DFT results

We ran optB88-vdW on the (10-10) surface plane of hexagonal PtIrTi in P6_3/mmc (thickness t = 11.3 Å) and found that its near-Fermi-level density of states (DOS, window half-width ≈ 0.2 eV) is 0.626 states/eV per atom.
When a neutral Ca vacancy (16-fold site) in Ca3Ni6Cu2Al in C2/m (36-atom cell) is calculated with LDA, the near-Fermi-level density of states (DOS, window half-width ≈ 0.4 eV) is 0.707 states/eV per atom.
We ran r2SCAN on SiGe5O12 in Cm and found that its calculated density is 3.757 g cm⁻³, its average distance from each atom to its closest neighbor is 1.700 Å, its unit-cell parameter a is 12.23 Å, its unit cell dimension b is 9.413 Å, its unit-cell parameter c is 4.874 Å and its β angle of the conventional unit cell is 113.2 °.
We ran BEEF-vdW on Zn substituting for Ni (site 4 of 4) in Pd3Ni7 in P-6m2 (3.57% Zn) and found that its near-Fermi-level density of states (DOS, window half-width ≈ 0.4 eV) is 1.536 states/eV per atom, its spin polarization near EF is -59.89 %, its net μ_spin per cell is 19.75 μ_B and its largest on-site spin moment is 0.743 μ_B.
We ran HSE06 on La3Ru2 in R-3c and found that its near-Fermi-level density of states (DOS, window half-width ≈ 0.4 eV) is 0.438 states/eV per atom.
Experimentally, undoped Ta2O5 (phase not stated) has a band gap of 4.2 eV (300 K). When V substituting for Ta in Ta2O5 in Pmmn (12.5% V) is calculated with HISS+SOC, the calculated largest gap near EF is 3.921 eV and the calculated HOMO-LUMO gap is 3.921 eV.
Experimentally, MnPd (CuAuI type, P4/mmm) has an ordered moment of 4.4 μB (for Mn, 298 K, neutron diffraction). When B2 MnPd in Pm-3m is calculated with AM05, the near-Fermi-level density of states (DOS, window half-width ≈ 0.4 eV) is 0.645 states/eV per atom and the largest on-site spin moment is 3.852 μ_B.
In the lab, HgS (P3221) shows a band gap of 2.0 eV (red form). When cinnabar (HgS) in P3_221 is calculated with LAK, the calculated largest gap near EF is 1.925 eV and the calculated HOMO-LUMO gap is 1.925 eV.